With HSE06 on r²SCAN geometries, we obtain for an O atom (of a hydroxyl; neighbours Zn at 1.96 Å (which has 4 O), Zn at 2.01 Å (5 O); H at 0.968 Å; 0.97 Å from the defect) at an O vacancy holding two H (charge +2; as one H on metal and a hydroxyl; the missing O was bonded to 1 In, 1 Ga and 1 Zn; nearest metals In at 2.0 Å, Ga at 2.0 Å, Zn at 2.5 Å, Zn at 2.9 Å and Ga at 2.9 Å) in amorphous InGaZnO4 quenched at 3 K/ps (remark: such values missed their lab check; a learned potential made the glass) a ¹⁷O quadrupolar coupling constant C_Q of -6.91 MHz and a quadrupole asymmetry parameter η of 0.20.